CoFe (equiatomic iron-cobalt) [Pm-3m], in tension along [111], other stresses relaxed | PBEsol | Cauchy stress at 1% tensile strain: 3.40 GPa | Cauchy stress at 2.5% tensile strain: 7.98 GPa | Cauchy stress at 5% tensile strain: 14.3 GPa | Cauchy stress at 7.5% tensile strain: 19.2 GPa | Cauchy stress at 10% tensile strain: 22.7 GPa | Cauchy stress at 12.5% tensile strain: 25.4 GPa
non-crystalline In–Ga–Zn oxide with [In]:[Ga]:[Zn] = 2:3:1, O atom (bonded to 1 In and 2 Ga at 1.91 to 2.11 Å), defect-free, quenched sample 8 | r²SCAN with semicore states (remark: such values missed their lab check; a learned potential made the glass) | C_Q(¹⁷O): 4.89 MHz
Ga-doped rutile TiO2 with 2 Ga replacing Ti and 1 O vacancy per 8 formula units, lowest arrangement found, (101) film clamped to the lattice of RuO2, space group P1, the ideal rutile cell's axes | r²SCAN+rVV10 (remark: not checked against measurements; for one orientation of the dopants; the film keeps a shear from its dopants' order; undoped rutile TiO2 comes out much too soft; includes local shifts around the defects) | P_ion (formal charges): 10.8 μC/cm2
gaseous WBr4, name: tungsten tetrabromide | G0W0@ωB97X-D3(BJ)//ωB97X-D3(BJ) (remark: not checked against measurements) | binding energy of occupied level 7, counted from the highest, with levels of like energy grouped: 12.8 eV | binding energy of occupied level 8, counted from the highest, with levels of like energy grouped: 13.7 eV | binding energy of occupied level 9, counted from the highest, with levels of like energy grouped: 24.3 eV
the reaction AlH3(N(CH3)3)* → AlH3* + N(CH3)3* on Ir(111) precovered with 2.5 Me-amd per nm², 1.61 nm² cell, Me-amd: N,N'-dimethylacetamidinate | harmonic transition-state theory on r²SCAN+rVV10//rev-vdW-DF2 (remark: the same calculation in rev-vdW-DF2 missed its lab check on clean surfaces' barriers; it may split as it lands; the barrier may be too high, as the path starts above the reactants' lowest state; may be too fast, as any rise to the separated fragments isn't counted) | log10 of the forward rate constant in s⁻¹ at 200 °C: -3.6 | log10 of the forward rate constant in s⁻¹ at 300 °C: -0.7 | log10 of the forward rate constant in s⁻¹ at 400 °C: 1.4
amorphous Zr2Al2O7 with one added W atom, mean over cells' lowest sites | r²SCAN+rVV10 on r²SCAN geometries (remark: not checked against measurements; a learned potential made the glass; an electronic state is unsure) | charge-state transition level (+/0) referenced to the VBM: 3.11 eV
NH2- and NH-covered beta-phase Si3N4(10-10) (4.5 and 4.5 per nm², respectively), O atom (in C5H7O2, which has no bond to the surface; bonded to C; accepting 3 H bonds from N; one of 2 alike) of reacted acetylacetone (enol) (split into C5H7O2 (with no bond to the surface) and H (on N)), coverage 0.76 per nm² | r²SCAN ΔSCF on r²SCAN+rVV10 geometries (remark: not checked against measurements; other products may be lower) | O 1s binding energy shift relative to O bonded to C in gas-phase acetylacetone: -2.33 eV | initial-state part of the O 1s shift (relative to O bonded to C in gaseous Hacac): -1.08 eV | ΔEFS, final-state contribution to the O 1s BE shift relative to O bonded to C in gaseous acacH: -1.25 eV
aqueous oxidation of the Si-P bond of SiH2(OH)-PH2 (a cluster model of phosphorus-doped silicon) by H2SO5, 3 further explicit waters, etchant at 1 mol/L, its parts already together, multistep oxidation | ωB97M-V/SMD//B3LYP-D4 (remark: this method missed its lab check; B3LYP-D4 and ωB97M-V disagree, so the saddle may be misplaced) | ΔG‡ component at 25 °C from the electronic energy in vacuum: 13.4 kJ mol⁻¹ | solvation contribution to the Gibbs free energy of activation (implicit solvent, 25 °C): 24.5 kJ mol⁻¹ | ΔZPE term of the free-energy barrier ΔG‡ at 25 °C: 1.1 kJ mol⁻¹ | thermal enthalpy contribution to ΔG‡ at 25 °C: 0.5 kJ mol⁻¹ | entropic barrier −TΔS‡ at 25 °C: 49.3 kJ mol⁻¹
substrate-free film of 6 cation layers cut parallel to (0001) from a wurtzite-type GaN crystal (P63mc), 2×2 cell, with 2 × (NH2⁻ added on the positive face and H⁺ added on the negative face) per 35 Å² cell | r²SCAN on r²SCAN+rVV10 geometries (remark: not checked against measurements; unsure, as the film's gap is nearly or fully closed in r2SCAN+rVV10; sensitive to the arrangement of H) | vacuum level of the positively polarized surface relative to the negatively polarized surface: -3.42 eV
gas-phase conversion of WBr5 to W(SiCl3)Br4 via silylation by SiHCl3 with release of HBr | PW6B95-D3(BJ)//ωB97X-D3(BJ) (remark: not checked against measurements; strong spin-orbit coupling is left out) | ΔH_rxn at 298 K: 73.0 kJ mol⁻¹
gas-phase proton-transfer reaction Al(OH)2F + H2O → Al(OH)3 + HF | collision-limit rate theory on PBE0-D3(BJ)//ωB97X-D3(BJ) (remark: the same calculation in ωB97M-V missed its lab check on rates; no saddle was found, and the real rate may be far lower) | log10 of an upper limit on the rate constant (cm³ molecule⁻¹ s⁻¹) at 100 °C in the high-pressure limit: -16.3 | log10 of an upper limit on the rate constant (cm³ molecule⁻¹ s⁻¹) at 200 °C in the high-pressure limit: -15.0 | log10 of an upper limit on the rate constant (cm³ molecule⁻¹ s⁻¹) at 300 °C in the high-pressure limit: -14.0 | log10 of an upper limit on the rate constant (cm³ molecule⁻¹ s⁻¹) at 400 °C in the high-pressure limit: -13.4
HF2⁻ attack, with NH4⁺, on the Si-Si bond of SiH2-Si in water, at an edge site of a ten-atom Si cluster capped with H that models a Si(100) surface, 3 further explicit waters, etchant at 1 mol/L, its parts already together, associative path | LC-ωPBE-D3(BJ)/SMD//B3LYP-D4 (remark: this method missed its lab check; no saddle was found, so a constrained structure stands in for it) | ΔG(separated reactants → TS2) for Si–Si bond cleavage at 25 °C: 128.9 kJ mol⁻¹